First-principles data

zinc-blende InP (F-43m, no. 216), pair made of a P-on-In antisite defect and a P-on-In antisite defect, defect charge of +2; r²SCAN (remark: such values missed their lab check, which had only other elements; one k-point can split like atoms by about 0.3 eV); P 2p initial-state CLS (binding-energy scale, perfect-crystal reference) of one atom at a distance of 0.9 Å from the defect centre: 0.89 eV; initial-state P 2p core-level binding-energy shift relative to the perfect crystal (single atom 2.3 Å from the defect center, lower value of the 2 inequivalent sites at that distance): 2.21 eV; P 2p BE shift vs. defect-free bulk in the initial-state approximation (single atom 2.3 Å from the defect centre, higher-valued of 2 environments at this distance): 2.97 eV; initial-state P 2p core-level binding energy shift relative to the pristine crystal, averaged over 2 atoms at 3.2 Å from the defect center (lower value of 2 inequivalent site types at that distance): 1.15 eV; phosphorus 2p initial-state chemical shift in binding energy, referenced to the perfect lattice and averaged over the 2 atoms in the higher-valued of 2 distinct sets lying 3.2 Å from the centre of the defect: 1.25 eV; In 3d binding-energy shift from the defect-free crystal in the initial-state approximation (average of 2 atoms 3.3 Å from the defect center): 0.56 eV